DFT results

hexagonal InN(0001)B deposited on hexagonal MoTe2(0001), fit 2; r²SCAN+rVV10; work of separation W_sep 0.531 J m-2; minimum atom–atom distance between film and substrate 3.31 angstrom
fcc Pt(111) deposited on cubic antiperovskite Ca3PN(100), fit 3; r²SCAN+rVV10 (remark: this method failed a lab check: work of separation); work of separation W_sep 2.27 J m-2
film of trigonal Sb2Te(0001) on rhombohedral MoS2(0001); r²SCAN+rVV10 with HSE06 band edges (remark: this method failed a lab check: a barrier's change between two metals on one substrate); n-type barrier height 0.303 eV; p-type barrier height 1.11 eV
c-BN(110) deposited on tetragonal Rb2HgO2(110), fit 2; r²SCAN+rVV10; work of separation W_sep 0.715 J m-2; minimum atom–atom distance between film and substrate 1.43 angstrom; interfacial dipole shift 1.92 eV
R-3m GeSb2Te4(0001) on R-3m Al4C3(0001); r²SCAN+rVV10 with HSE06 band edges; hole barrier from GeSb2Te4 into Al4C3 0.445 eV; electron barrier from Al4C3 into GeSb2Te4 -1.47 eV
cubic TaC(100) deposited on cubic TiW(100) [bcc (100)]; r²SCAN+rVV10; work of separation W_sep 5.20 J m-2; minimum atom–atom distance between film and substrate 2.05 angstrom; contact potential difference (CPD) -0.226 eV
Fm-3m Ag(110) on R3m KNO3(11-20), fit 2; r²SCAN+rVV10; minimum atom–atom distance between film and substrate 2.47 angstrom; interfacial dipole shift 0.830 eV
monoclinic HfS3(001) deposited on monoclinic Nb2O5(100); r²SCAN+rVV10; work of separation W_sep 0.359 J m-2; minimum atom–atom distance between film and substrate 3.01 angstrom; interfacial dipole shift -0.620 eV
In0.25Al0.3125Ga0.4375As/In0.375Al0.5Ga0.125As heterojunction on a (001) In0.25Al0.75As substrate; HSE06 + SOC; electron barrier from In0.25Al0.3125Ga0.4375As into In0.375Al0.5Ga0.125As 0.0844 eV; hole barrier from In0.25Al0.3125Ga0.4375As into In0.375Al0.5Ga0.125As 0.0855 eV; calculated band gap Eg of In0.25Al0.3125Ga0.4375As 1.36 eV; calculated band gap Eg of In0.375Al0.5Ga0.125As 1.53 eV
B2 TbMg(100) deposited on rutile RuO2(100), fit 4; r²SCAN+rVV10; work of separation W_sep 7.87 J m-2; minimum atom–atom distance between film and substrate 1.91 angstrom; contact potential difference (CPD) -2.89 eV
L12 HfIr3(100) deposited on hexagonal TiB2(10-12); r²SCAN+rVV10; work of separation W_sep 5.40 J m-2; minimum atom–atom distance between film and substrate 2.11 angstrom; contact potential difference (CPD) 1.69 eV
hcp Lu(0001) deposited on β-W(111); r²SCAN+rVV10; work of separation W_sep 4.36 J m-2; minimum atom–atom distance between film and substrate 2.90 angstrom; contact potential difference (CPD) -1.04 eV
tetragonal NbAs(101) deposited on orthorhombic Zn2SnO4(010) [spinel (110)]; r²SCAN+rVV10 (remark: this method failed a lab check: work of separation); work of separation W_sep 2.58 J m-2
In0.625Ga0.375As0.1875P0.8125/GaAs on GaAs(001); HSE06 + SOC; electron barrier from In0.625Ga0.375As0.1875P0.8125 into GaAs 0.0538 eV; hole barrier from In0.625Ga0.375As0.1875P0.8125 into GaAs -0.255 eV; calculated band gap Eg of In0.625Ga0.375As0.1875P0.8125 1.51 eV; calculated band gap Eg of GaAs 1.30 eV
fcc Cu(110) deposited on rhombohedral ZnPtF6(01-12); r²SCAN+rVV10; minimum atom–atom distance between film and substrate 1.91 angstrom; interfacial dipole shift -2.17 eV
hexagonal MoS2(0001) deposited on hexagonal WSe2(0001), fit 2; r²SCAN+rVV10; work of separation W_sep 0.311 J m-2; minimum atom–atom distance between film and substrate 3.42 angstrom; interfacial dipole shift 0.171 eV
GaAs/Al0.25Ga0.75As0.8125Sb0.1875 heterojunction on a (001) GaAs substrate; HSE06 + SOC; electron barrier from GaAs into Al0.25Ga0.75As0.8125Sb0.1875 0.221 eV; hole barrier from GaAs into Al0.25Ga0.75As0.8125Sb0.1875 -0.156 eV; calculated band gap Eg of GaAs 1.30 eV; calculated band gap Eg of Al0.25Ga0.75As0.8125Sb0.1875 1.37 eV
fcc Ag(111) deposited on γ-Sr2GeSe4(010); r²SCAN+rVV10; minimum atom–atom distance between film and substrate 2.70 angstrom; interfacial dipole shift 1.23 eV
tetragonal Sn(100) deposited on hexagonal ScB2(10-11); r²SCAN+rVV10; work of separation W_sep 1.78 J m-2; minimum atom–atom distance between film and substrate 2.34 angstrom; contact potential difference (CPD) 0.263 eV
Pnma SrRuO3(010) on Fm-3m Cu(100); r²SCAN+rVV10; work of separation W_sep 2.41 J m-2; minimum atom–atom distance between film and substrate 1.93 angstrom; contact potential difference (CPD) 0.294 eV
Al0.4375Ga0.5625As/MgS0.5625Se0.4375 heterojunction on a (110) Ge substrate; HSE06 + SOC; hole barrier from Al0.4375Ga0.5625As into MgS0.5625Se0.4375 2.01 eV; calculated band gap Eg of Al0.4375Ga0.5625As 1.92 eV; calculated band gap Eg of MgS0.5625Se0.4375 3.89 eV
cubic BaS(100) deposited on orthorhombic GeS(100); r²SCAN+rVV10; work of separation W_sep 0.555 J m-2; minimum atom–atom distance between film and substrate 2.59 angstrom; interfacial dipole shift -1.24 eV
Fm-3m Rh(100) on F-43m InP(110), fit 4; r²SCAN+rVV10 (remark: this method failed a lab check: work of separation); work of separation W_sep 3.61 J m-2
WSTe/MoSe2 van der Waals heterostructure; r²SCAN+rVV10; binding energy per unit area 18.1 meV/Å^2; interlayer spacing 3.72 angstrom; dipole-induced potential step at the interface -0.125 eV